1. KO₃Br in R3m: rVV10 mean electron mass 0.65 m_e
2. 21R-SiC in R3m, -1.6% biaxial strain in the (0001) plane: DFT (PBE) mean electron mass 0.51 m_e; vs measured: unstrained SiC (alpha, wurtzite, P63mc): electron mass 0.6 m_e (300 K)
3. KNaBeF₄ in P6₃: DFT (r2SCAN) mean electron mass 0.66 m_e
4. ordered W₀.₅Mo₀.₅Se₂ in P3̄m1, external pressure of 6 GPa: TPSS mean electron mass 0.44 m_e
5. CSiO4 in Cmmm: DFT (PBE) (remark: doubtful: it relaxed to a cell whose proportions differ from the given one's by over 8%) mean electron mass 0.49 m_e
6. Na₃NbO₈ in I4̄2m, biaxial ε∥ = +1%, (001) plane: DFT (PBE) (remark: doubtful) mean electron mass 2.41 m_e
7. MoW₃S₆Se₂ in Cm: PBE+D3(BJ) (remark: doubtful) mean electron mass 0.52 m_e
8. lanthanum aluminate (LaAlO₃) in Imma: DFT (PBE) mean electron mass 0.65 m_e
9. LiNbO3-type magnesium metasilicate, biaxial ε∥ = -2.4%, (0001) plane: DFT (PBE) mean electron mass 0.45 m_e
10. K₂NiCl₄ in P4/mmm: DFT (PBEsol) (remark: doubtful) mean electron mass 1.34 m_e
11. SiWO₅ in Pm: DFT (PBEsol) mean electron mass 2.30 m_e
12. Ni2Ti2N3F3 in R3: DFT (PBE) (remark: doubtful: the gap is so narrow that the bands may be inverted) mean electron mass 1.74 m_e